Crystal  Space group  Theory  Remark  Energy of mixing from TiS2 and ZrS2 in the Fd-3m structure [meV/atom]
Zr3TiS8 (zirconium titanium sulfide)  R-3m  LDA  doubtful: the cell and its end members may not have kept one structure  10.82